Calculated properties

Ti2RhGe2 in P4/mbm
functional: DFT (r2SCAN)
nearest neighbours (Rh–Ge): 2.43 Å
nearest neighbours (Ti–Ge): 2.62 Å

Zr4GaSi in P4/mcc
functional: DFT (r2SCAN)
states at the Fermi level: 0.77 per eV per atom

MgNiRhGe in F-43m
functional: DFT (r2SCAN)
absorption of a small sphere in water (400 to 700 nm): 19 μm²/μm³
absorption of a small sphere in water (700 to 1350 nm): 9.7 μm²/μm³

Y4Ir4Ga in C2/m
functional: DFT (r2SCAN)
field gradient Vzz (Ga): 13.8 ×10²¹ V/m²
field gradient's asymmetry (Ga): 0.43
quadrupole coupling size (Ga): 57.2 MHz
highest NQR line (Ga): 29.5 MHz

Ca3Ga2N4 in C2/c
functional: DFT (r2SCAN)
bulk over shear modulus: 1.65
longitudinal sound speed: 7.05 km/s
transverse sound speed: 4.08 km/s
mean sound speed: 4.53 km/s
Debye temperature: 565 K
minimum lattice thermal conductivity: 1.5 W/(m K)

Ti3Pd4In2 in C2/m
functional: DFT (r2SCAN)
formation energy: -0.56 eV per atom

Sc3BSe6 in Cmc21
functional: DFT (r2SCAN)
volume: 21.7 Å³ per atom

La2Ni2Ag3 in C2/m
functional: DFT (r2SCAN)
electrons per atom (filled shells, La 5d): 2.4
band centre from the Fermi level (filled shells, La 5d): -2.31 eV
electrons per atom (filled shells, La 4f): 0.2
band centre from the Fermi level (filled shells, La 4f): -1.83 eV
electrons per atom (filled shells, Ni 3d): 8.9
band centre from the Fermi level (filled shells, Ni 3d): -1.75 eV

PdRh2Te6 in P-31m
functional: r²SCAN+rVV10
electrons per atom (filled shells, Te 5p): 4.1
band centre from the Fermi level (filled shells, Te 5p): -3.28 eV

C4H6O3 in P21/c
functional: r²SCAN+rVV10
shear modulus: 8.6 GPa
Young's modulus: 21.4 GPa
Poisson ratio: 0.25
density: 1.58 g/cm³
hydrostatic bulk modulus: 13.3 GPa
universal anisotropy index: 1.6

V2Ni3Pd4 in C2/m
functional: DFT (r2SCAN)
field gradient Vzz (V): 0.85 ×10²¹ V/m²
field gradient's asymmetry (V): 0.16
quadrupole coupling size (V): 1.07 MHz
highest NQR line (V): 0.228 MHz

FeRuSi2 in Pmma
functional: DFT (r2SCAN)
interband ε2 (3 eV): 17
interband ε2 (5 eV): 7.5

SrPdGe in P21/c
functional: DFT (r2SCAN)
field gradient Vzz (Sr): 1.93 ×10²¹ V/m²
field gradient's asymmetry (Sr): 0.96
quadrupole coupling size (Sr): 14.2 MHz
highest NQR line (Sr): 2.19 MHz
field gradient Vzz (Pd): 10.2 ×10²¹ V/m²
field gradient's asymmetry (Pd): 0.37

Y2Pd12Si7 in P-3
functional: DFT (r2SCAN)
elastic constant (C11): 252 GPa
elastic constant (C12): 123 GPa
elastic constant (C13): 137 GPa
elastic constant (C33): 191 GPa
elastic constant (C44): 80.6 GPa
elastic constant (C14): -4.5 GPa

MnTaV2O8 in Cmmm
functional: r²SCAN+SOC
orbital moments (spins along c, Mn): -0.015 μB
orbital moments (spins along c, Ta): -0.004 μB
orbital moments (spins along c, V): -0.019 μB
orbital moments (spins along a, Mn): -0.015 μB
orbital moments (spins along a, Ta): -0.004 μB
orbital moments (spins along a, V): -0.023 μB

Sr(XeF2)3(PF6)2 in C2/m
functional: r²SCAN+rVV10
theoretical least direct gap: 3.78 eV
theoretical band gap with spin-orbit coupling: 3.57 eV